Computed values

- L10 AuCu, substitutional Ge impurity at the Au site, 1 out of 16: BEEF-vdW electronic DOS in a window of about ±0.4 eV centered on the Fermi energy 0.289 states/eV per atom